| Formula | Case | Theory | Lattice thermal conductivity along [001] at 300 K obtained by solving the BTE with r2SCAN force constants [W/(m K)] |
|---|---|---|---|
| defect chalcopyrite CdGa2S4 | temperature: 300 | r2SCAN | 7.61 |